Task: estimate the DFT-HSE06 result for Pb2AlTaO6 [Fm-3m] (remark: without LO-TO splitting).
Answer: top optical phonon 848 cm-1